DFT results

Formula & System & Theory & Remark & Result \\
\hline
elementary step CH$_2$NH$_2$* → CH$_2$* + NH$_2$* on Si-terminated RhSi(011) in the MnP structure (b < a < c setting) & - & optB88-vdW//rev-vdW-DF2 & not checked against measurements & surface reaction energy ΔE, each adsorbate in its own cell -0.47 eV \\
reaction tmm* → CH2C(CH)CH2* + H* on N-terminated ε-TaN(10-11) & tmm: trimethylenemethane & RPBE//rev-vdW-DF2 & not checked against measurements & surface reaction energy ΔE, each adsorbate in its own cell -0.18 eV \\
dissociation of adsorbed SiHF into adsorbed SiF and H on Rh(211) & - & r2SCAN+rVV10//rev-vdW-DF2 & not checked against measurements; the slab's lower magnetic state isn't used & surface reaction energy ΔE, each adsorbate in its own cell -1.21 eV \\
C5H5* → cyclo[CCHCHCHCH]* + H* on Al/Co-terminated CoAl(110) & - & RPBE//rev-vdW-DF2 & not checked against measurements & surface reaction energy ΔE, each adsorbate in its own cell 0.20 eV \\
NH$_2$ + O → NH + OH reaction with all species adsorbed on Mo(321) & - & RPBE//rev-vdW-DF2 & not checked against measurements & surface reaction energy ΔE, each adsorbate in its own cell 0.39 eV \\
methylated amorphous SiO2 (a model of SiOCH), with 2.8 Si-CH3 and 1.4 OH per nm², carrying the product of O-H* + Ru(C6H6)(chd) → O-Ru(C6H6)(chd·H)* & reaction Ru(C6H6)(chd·H)* + H2 → RuH(C6H6)(chd·H)* + H* (with that H on an atom that held the fragment), 1.45 nm² cell & ωB97M-V//r2SCAN+rVV10 & not checked against measurements; a product has no bond to the surface, and might desorb; one patch of a glass that a learned potential made; other bonds change too; the slab may have a lower form & adsorbed-product state energy with respect to the isolated reactants -0.44 eV \\
GeO$_2$ in non-crystalline form & reaction Ge-O + H2 → Ge-H + H-O of one molecule with one Ge-O bond, one bond chosen as representative, 1.74 Å long, coordination 4 O at the attacked Ge and 2 Ge at the leaving O, angle at that O 126° & r2SCAN+rVV10 & this method missed its lab check on reaction energies; a learned potential made the glass; reducing the cations instead may be far more favourable & ΔE$_{rxn}$ (vs. free molecule + empty glass, negative = favourable) 0.28 eV \\
reaction Ru(tmm)(CO)3* + O* → Ru(CH2C(CH)CH2)(CO)3* + OH* on Ru(10-15) & tmm: trimethylenemethane & optB88-vdW//rev-vdW-DF2 & this method puts whole depositions too far uphill & surface reaction energy ΔE, each adsorbate in its own cell -0.24 eV \\
Cu (111), bare & reaction EtSH → SEt* + H* (by S-H scission; EtSH = ethanethiol), 0.88 nm² supercell & rev-vdW-DF2//r2SCAN+rVV10 & not checked against measurements & E(adsorbed products) − E(separated reactants), with the surface annealed -1.29 eV \\
amorphous WO$_3$ with 4.1 × 10¹⁴ OH/cm² (model of W native oxide) & reaction O-H* + Ru(EtCp)2 → O-Ru(EtCp)* + EtCpH (Ru(EtCp)2 = bis(ethylcyclopentadienyl)ruthenium), 1.46 nm² supercell & r2SCAN+rVV10 & not checked against measurements; one patch of a glass that a learned potential made & adsorbed-product state energy with respect to the isolated reactants -0.48 eV; net reaction energy with reactants and products at infinite separation 0.88 eV; energy required to desorb the gaseous product 1.36 eV \\
hydroxylated monoclinic ZrO2(-111), with 4.5 bridging OH per nm² & reaction Ru(tmm)(CO)3 → Ru(tmm)(CO)2* + CO (Ru(tmm)(CO)3 = tricarbonyl(trimethylenemethane)ruthenium) at a full inhibitor layer of bis(dimethylamino)dimethylsilane (bound by SiMe2(NMe2)2 + H* → SiC4H12N* + C2H7N; 2.3 per nm²), less one molecule per cell,, 1.33 nm² cell & HSE06-D3(BJ)//r2SCAN+rVV10 & not checked against measurements & adsorbed-product state energy with respect to the isolated reactants -0.03 eV; net reaction energy with reactants and products at infinite separation 0.13 eV \\
the reaction C6H6* → cyclo[CCHCHCHCHCH]* + H* on Ni(111) & - & RPBE//rev-vdW-DF2 & not checked against measurements & surface reaction energy ΔE, each adsorbate in its own cell 0.82 eV \\
reaction Al(acac)I2* → Al(acac)I* + I* on Al-terminated θ-CuAl2(001) & acac: acetylacetonate & r2SCAN+rVV10//rev-vdW-DF2 & this method puts whole depositions too far uphill; an adsorbate has partly split; the surface itself rearranges & surface reaction energy ΔE, each adsorbate in its own cell -0.31 eV \\
CH$_3$O(a) → HCHO(a) + H(a) on the Si-terminated (112) face of the tetragonal polymorph of MoSi$_2$ & - & optB88-vdW//rev-vdW-DF2 & not checked against measurements & surface reaction energy ΔE, each adsorbate in its own cell 0.34 eV \\
the reaction Ti(CH3NCH2)* → Ti* + CH3NCH2* on N/Ti-terminated TiN(100) & - & RPBE//rev-vdW-DF2 & this method puts whole depositions too far uphill & surface reaction energy ΔE, each adsorbate in its own cell 1.60 eV \\
W (110), bare & reaction Ta(NtBu)(NMe2)3 → Ta(NMe2)3* + NtBu* (Ta(NtBu)(NMe2)3 = (tert-butylimido)tris(dimethylamido)tantalum), 1.13 nm² supercell & r2SCAN+rVV10 & not checked against measurements & E(adsorbed products) − E(separated reactants), with the surface annealed -5.51 eV \\
cleavage of chlorine from surface-bound MoOCl$_3$, with MoOCl$_2$ and Cl both staying adsorbed, on Mo$_3$Si(110) terminated by silicon & - & optB88-vdW//rev-vdW-DF2 & this method puts whole depositions too far uphill & surface reaction energy ΔE, each adsorbate in its own cell -0.19 eV \\
amorphous HfO2 with 6.7 OH per nm² & reaction O-[C4H12NSi]* + Hf(MeCp)2Me(OMe) → O-Hf(MeCp)2(OMe)* + [C4H12NSi]Me (Hf(MeCp)2Me(OMe) = methoxo(methyl)bis(methylcyclopentadienyl)hafnium) at a full inhibitor layer of bis(dimethylamino)dimethylsilane (bound by SiMe2(NMe2)2 + H* → SiC4H12N* + C2H7N; 1.7 per nm²), less one molecule per cell,, 1.19 nm² cell & rev-vdW-DF2//r2SCAN+rVV10 & not checked against measurements; one patch of a glass that a learned potential made; other bonds change too & adsorbed-product state energy with respect to the isolated reactants -1.16 eV; net reaction energy with reactants and products at infinite separation -0.23 eV \\
decomposition of the NO adsorbate to N and O adatoms on aluminum-terminated Al$_3$Ta(110) & - & optB88-vdW//rev-vdW-DF2 & not checked against measurements & surface reaction energy ΔE, each adsorbate in its own cell -3.33 eV \\
bare MgO(100) & ligand transfer O* + SO2Cl2 → O-SO2Cl* + Cl*, which hands Cl to a top Mg atom (originally bonded to 5 O), 1.41 nm² cell & HSE06-D3(BJ)//r2SCAN+rVV10 & not checked against measurements; the ligand ends on another atom & reaction energy referenced to the separated reactants -2.04 eV \\
otherwise clean Si(001)-2×1, with one C atom just under the site & reaction SiH3* → SiH2* + H* (decomposition of an adsorbed fragment; the group's H moves to a surface Si atom that is three or more bonds from its site, and its Si atom bonds to a surface Si atom that is two bonds from its site) at the two atoms of one dimer (Si-SiH3 and Si-H), 2.36 nm² cell & HSE06-D3(BJ)//r2SCAN+rVV10 & not checked against measurements & reaction energy to the product at the most stable site found -1.45 eV \\
Si0.5Ge0.5(100)-(2×1), with one F on each dimer atom & etch step (*Ge)2(*SiF)GeF + F2(g) → (*Ge)2GeF2 + *SiF2 (F2 breaking the Ge-Si dimer bond), 1.22 nm² cell & r2SCAN+rVV10 & not checked against measurements; one random arrangement of the alloy & reaction energy referenced to the separated reactants -7.78 eV \\
dissociation of SiHN(C(CH$_3$)(NCH(CH$_3$)$_2$))(CH(CH$_3$)$_2$)* into iPr-amd* and SiH* on Si-terminated CoSi$_2$(111) & iPr-amd: N,N'-diisopropylacetamidinate & optB88-vdW//rev-vdW-DF2 & not checked against measurements & surface reaction energy ΔE, each adsorbate in its own cell 0.09 eV \\
the reaction AlFI2* → AlFI* + I* on Al/Ir-terminated IrAl(110) & - & RPBE//rev-vdW-DF2 & this method puts whole depositions too far uphill & surface reaction energy ΔE, each adsorbate in its own cell -0.02 eV \\